According to HSE06@PBE, the (110) face of AlAs (14.1 Å film) has a theoretical band gap of 1.46 eV. Measurements on bulk AlAs (cubic, F-43m) find a band gap of 2.16 eV (indirect).
At the GGA-PBE level, the (11$\bar{2}$0) face of ZnMg$_3$O$_4$ (R$\bar{3}$m) (4.5 Å film) shows a theoretical band gap of 0.63 eV.